Within HSEsol, the (010) surface of Ag3BrI2 (Imm2) (13.5 Å film) is found to have a calculated direct band gap of 2.572 eV. Ir2Co4Pt (Imm2) was studied in DFT-PBEsol (remark: doubtful), where its total magnetic moment per atom equals 0.73 μ_B/atom.